Calculated properties

At the r2SCAN+rVV10 level, an I atom (bonded to Ti, and to 2 Rh of the surface) of intact adsorbed TiI4 on bare Rh(111) (coverage 1.01 per nm²) (remark: partly dissociated, with a bond stretched by over 18%; at best metastable, as a reacted form is lower) shows a bonded I–Ti distance of 2.93 Å, a shortest I–Rh bond length to the surface of 2.68 Å, a maximum I–Rh bond distance to the substrate of 2.75 Å and a Δz above the uppermost heavy atom of the adsorbate-free surface of 2.4 Å.